Calculated properties

Task: estimate the r2SCAN+rVV10 result for a single Mo adatom on W(211) (remark: this method missed its lab check on barriers; the program warned about an electronic state; the slab's magnetism may be an artefact).
Answer: surface migration energy by the hopping mechanism, easiest direction 0.781 eV, activation energy for adatom hopping in the second easiest direction 2.769 eV and surface exchange barrier 1.973 eV

Task: estimate the RPBE result for a single Cu adatom on Cu(111) with a 3:1 Cu:W mixed surface layer (remark: not checked against measurements; the added element's arrangement is assumed).
Answer: surface migration energy by the hopping mechanism, easiest direction 0.154 eV and surface exchange barrier 0.576 eV

Q: What does RPBE give for a single Cu adatom on Ru(0001) with Mo in a quarter of its top layer (remark: not checked against measurements; the added element's arrangement is assumed)?
A: The surface migration energy by the hopping mechanism, easiest direction is 0.182 eV.

Task: estimate the GGA-PBEsol result for an isolated Co adatom on Mo(110) whose top layer contains Sn at a fraction of 1/4 (remark: not checked against measurements; the added element's arrangement is assumed).
Answer: surface migration energy by the hopping mechanism, easiest direction 1.099 eV